Computed values

crystal & symmetry & method & V/N [Å³ per atom] \\
\hline
manganese beryllium phosphide (MnBe$_2$P$_2$) & P4$_2$/nmc, No. 137 & r2SCAN+rVV10 & 15.1 \\